According to PBEsol, ordered TiMnCoGa$_{0.5}$Al$_{0.5}$ (P$\bar{4}$m2, #115) has a density of states within about 0.4 eV of the Fermi level of 0.993 states/eV per atom, a spin polarisation near the Fermi level of -63.01 % and a largest spin moment on one atom of 0.895 μB.